Computed values

Within DFT-r2SCAN, Pd impurity in cubic Mo3Al (space group Pm-3n) (Δμ_i ≤ 0 and vacancy E_f ≥ 0 as the only bounds on the rich limits, no limits from other compounds) (remark: this method missed its lab check; this route is in doubt) is found to have an activation energy for Mo-vacancy-mediated diffusion at equilibrium under Mo-rich conditions, referenced to the most stable site of 6.32 eV and an equilibrium activation energy Q for diffusion via Mo vacancies in the Al-rich limit, measured from its lowest-energy site of 5.47 eV.

Ag impurity in hexagonal molybdenum phosphide (space group P-6m2) (Δμ_i ≤ 0 and vacancy E_f ≥ 0 as the only bounds on the rich limits, no limits from other compounds) was studied in RPBE on r2SCAN geometries (remark: the same calculation in r2SCAN missed its lab check; this route is in doubt), where its activation energy for Mo-vacancy-mediated diffusion at equilibrium under Mo-rich conditions, referenced to the most stable site equals 6.15 eV and its equilibrium activation energy Q for diffusion via Mo vacancies in the P-rich limit, measured from its lowest-energy site equals 4.31 eV.

Within PBEsol on r2SCAN geometries, Ge impurity in hexagonal molybdenum monocarbide (space group P-6m2) (Δμ_i ≤ 0 and vacancy E_f ≥ 0 as the only bounds on the rich limits, no limits from other compounds) (remark: the same calculation in r2SCAN missed its lab check; this route is in doubt) is found to have an activation energy for Mo-vacancy-mediated diffusion at equilibrium under Mo-rich conditions, referenced to the most stable site of 10.28 eV and an equilibrium activation energy Q for diffusion via Mo vacancies in the C-rich limit, measured from its lowest-energy site of 8.93 eV.